Bi2O5S [P1, No. 1]
functional: r²SCAN
second-order elastic constant C44: 35.3 GPa
second-order elastic constant C55: 38.8 GPa
second-order elastic constant C66: 34.6 GPa
second-order elastic constant C14: -9.5 GPa
second-order elastic constant C15: -13.1 GPa
second-order elastic constant C16: 8.9 GPa

TiW4 [C2/m]
functional: r²SCAN
second-order elastic constant C11: 406 GPa
second-order elastic constant C12: 178 GPa
second-order elastic constant C13: 213 GPa
second-order elastic constant C22: 398 GPa
second-order elastic constant C23: 219 GPa
second-order elastic constant C33: 397 GPa

Zr3O3N2 [Cmcm, No. 63]
functional: r²SCAN
second-order elastic constant C11: 303 GPa
second-order elastic constant C12: 144 GPa
second-order elastic constant C13: 126 GPa
second-order elastic constant C22: 317 GPa
second-order elastic constant C23: 90.6 GPa
second-order elastic constant C33: 314 GPa

Sn4Pt3Rh [P2/m, No. 10]
functional: r²SCAN
second-order elastic constant C46: 1.4 GPa

ZrMn2P2 [I4/mmm]
functional: r²SCAN
second-order elastic constant C11: 273 GPa
second-order elastic constant C12: 91.0 GPa
second-order elastic constant C13: 91.4 GPa
second-order elastic constant C33: 161 GPa
second-order elastic constant C44: 81.0 GPa
second-order elastic constant C66: 116 GPa

Sn2Sr2As2P [C2/m, No. 12]
functional: r2SCAN+rVV10
second-order elastic constant C46: 9.7 GPa

Co6NbSc5 [Immm, No. 71]
functional: r²SCAN
second-order elastic constant C11: 215 GPa
second-order elastic constant C12: 62.2 GPa
second-order elastic constant C13: 74.1 GPa
second-order elastic constant C22: 224 GPa
second-order elastic constant C23: 65.7 GPa
second-order elastic constant C33: 210 GPa

RhCoV2Ge2 [Pm, No. 6]
functional: r²SCAN
second-order elastic constant C44: 76.1 GPa
second-order elastic constant C55: 74.7 GPa
second-order elastic constant C66: 80.7 GPa
second-order elastic constant C15: -12.4 GPa
second-order elastic constant C25: 14.2 GPa
second-order elastic constant C35: 1.5 GPa

Ga4InBa2Ge3 [P-4m2, No. 115]
functional: r²SCAN
second-order elastic constant C11: 72.5 GPa
second-order elastic constant C12: 58.3 GPa
second-order elastic constant C13: 29.3 GPa
second-order elastic constant C33: 89.3 GPa
second-order elastic constant C44: 31.4 GPa
second-order elastic constant C66: 27.6 GPa

C11H11N3O2S [P-1]
functional: r2SCAN+rVV10
second-order elastic constant C11: 18.2 GPa
second-order elastic constant C12: 9.9 GPa
second-order elastic constant C13: 8.8 GPa
second-order elastic constant C22: 20.1 GPa
second-order elastic constant C23: 11.2 GPa
second-order elastic constant C33: 18.1 GPa

Zn6ZrMg5 [Cmmm, No. 65]
functional: r²SCAN
second-order elastic constant C11: 135 GPa
second-order elastic constant C12: 10.2 GPa
second-order elastic constant C13: 58.1 GPa
second-order elastic constant C22: 121 GPa
second-order elastic constant C23: 59.2 GPa
second-order elastic constant C33: 78.8 GPa

C12H11CuIN3O [P-1, No. 2]
functional: r2SCAN+rVV10
second-order elastic constant C11: 14.8 GPa
second-order elastic constant C12: 12.4 GPa
second-order elastic constant C13: 9.5 GPa
second-order elastic constant C22: 29.6 GPa
second-order elastic constant C23: 12.5 GPa
second-order elastic constant C33: 16.6 GPa